Computed values

- orthorhombic Zr3TiSe8 (space group Amm2, no. 38): DFT (LDA) hole mass (harmonic mean over directions) 0.251 m_e
- ZrGe (space group Fm-3m): SCAN formation energy -0.86 eV per atom
- MnFe2Co3 (space group P4/mmm): DFT-PBE density 8.700 g/cm³, mean distance to the nearest neighbour 2.464 Å, lattice constant a 2.487 Å, lattice constant c 10.60 Å, mean distance from the Co site to its 12 nearest neighbours 2.491 Å
- monoclinic Ga2AlAs3 (space group Cc, no. 9): DFT-PBE mean electron effective mass 0.06 electron masses